compound  symmetry  method  remark  ΔE_mix vs. P63/m Sn3N4 and P63/m Ge3N4 [meV per atom]
SnGe2N4  P21/m  DFT-PBE  doubtful: it includes the strain energy of another functional's geometry  37.61
Sn5GeN8  Pm  DFT-PBE  doubtful: it includes the strain energy of another functional's geometry  24.70